DFT results

formula  space group  case  functional  remark  0 K emission peak width (FWHM) for capture of a VBM hole by the -2 charge state [eV]
monoclinic hafnia  P21/c  nearest-neighbor H(i)–Sc(Hf) pair, net magnetization 1 μB (q = -1), 0 μB (q = -2)  HSE  one charge is never the lowest (negative U); the pair isn't bound at some charges; one vibration describes it poorly; the host also self-traps holes; such values missed their lab check  0.51